DFT results

crystal  system  functional  remark  result
Zn-doped rutile TiO2 with 1 Zn replacing Ti and 1 O vacancy per 12 formula units  most stable of the arrangements considered, mechanically free, symmetry Pm  DFT (LDA)  not checked against measurements  calculated energy gap 2.04 eV
Hf0.5Zr0.5O2:Nd (18.8 cat%) in the monoclinic P21/c phase with compensating V_O on 4.69% of sites  stress-free, Hf13Zr13Nd6O61 SQS supercell, one configuration  HSE06 on r2SCAN+rVV10 geometries  not checked against measurements; a more distorted form of the stress-free monoclinic phase is lower; 4f levels left out  calculated energy gap (counting any defect levels) 5.28 eV
(001)-oriented anatase TiO2/SnO2 superlattice  2 and 2 cation planes in turn, stress-free, space group Pmma  HSE06 on r2SCAN+rVV10 geometries  not checked against measurements  calculated energy gap 3.65 eV
polar orthorhombic (Pca21) HfO2 with Sr on 6.25% of the cation sites and compensating vacancies on 3.12% of the O sites  (001) film at +2% biaxial strain, one quasi-random Hf30Sr2O62 cell  HSE06 on r2SCAN+rVV10 geometries  not checked against measurements  calculated energy gap (counting any defect levels) 5.11 eV
polar orthorhombic (Pca21) HfO2 with Mg on 3.12% of the cation sites and compensating vacancies on 1.56% of the O sites  stress-free, one quasi-random Hf31MgO63 cell, uniform polarization reversal with oxygen crossing the cation planes, through Pbcm  HSE06 on r2SCAN+rVV10 geometries  -  calculated energy gap (at the transition state) 5.05 eV
layered hexagonal (held flat) AlN with Hf on 4.17% of the cation sites and C on 4.17% of the anion sites  stress-free, one quasi-random Al46Hf2C2N46 cell  HSE06 on r2SCAN+rVV10 geometries  this method missed its lab check  calculated energy gap (counting any defect levels) 4.42 eV
a CuInP2S6-type monolayer of CuInP2S6  at +2% biaxial strain, relaxed from a polar start, dipole pointing up  DFT (PBEsol)  not checked against measurements  calculated energy gap 1.54 eV
polar orthorhombic (Pca21) HfO2 with uncompensated vacancies on 3.12% of the O sites  clamped to the polar phase's (111) plane at -2% biaxial strain, in its own lowest orientation, Hf32O62 cell  DFT (r2SCAN)  not checked against measurements  calculated energy gap (counting any defect levels) 1.66 eV
perovskite (SrTiO3)_4 containing 1 substitutional Zr at Ti positions  (001)-oriented film under -2% biaxial strain, space group P4  DFT (LDA)  not checked against measurements; for one orientation of the dopants  calculated energy gap 2.17 eV
P21/c HfO2 co-doped with 3.12% Gd and 3.12% Sc on the cation sublattice, charge-compensated by vacancies on 1.56% of O sites  stress-free, Hf30GdScO63 SQS supercell, one configuration  DFT (PBEsol)  not checked against measurements; 4f levels left out  calculated energy gap (counting any defect levels) 3.67 eV
P42/nmc tetragonal HfO2 containing 3.12% tin on the metal sites  stress-free, Hf31SnO64 SQS supercell, one configuration  hybrid DFT (HSE06)  not checked against measurements  calculated energy gap (counting any defect levels) 6.00 eV
ZrO2:Ti (6.25 cat%) in the monoclinic P21/c phase  coherent with the (001) plane of the polar phase at 0% biaxial strain, in its own most stable orientation, one SQS supercell (Zr30Ti2O64)  r2SCAN+rVV10  not checked against measurements  calculated energy gap (counting any defect levels) 3.50 eV